Q: What does optB88-vdW//r2SCAN+rVV10 give for MoCl5 adsorbed on a full inhibitor layer of butylphosphonic acid (bound by BuPO3H2 + OH* → PC4H10O3* + H2O; 5.6 per nm²), less one molecule per cell, on Cu2O(100) with 5.6 bridging OH per nm² (a model of copper's native oxide) (1.43 nm² cell) (remark: not checked against measurements; its electronic state is in doubt; the adsorbed precursor is ionized, so this holds only at about one per cell; the reference layer relaxed to a lower form)?
A: The molecular adsorption energy (negative if bound) is -1.27 eV.

Task: estimate the rev-vdW-DF2//r2SCAN+rVV10 result for the reaction OH(surface) + 1/2 Cl2(g) → Cl(surface) + 1/2 O2(g) + 1/2 H2(g) on bixbyite In2O3(111) with 3.4 bridging OH nm⁻², after Cl substitution of 0.6 OH nm⁻² (1.78 nm² slab cell) (remark: not checked against measurements).
Answer: average ΔE of reaction over the coverage range from zero to the present coverage 0.61 eV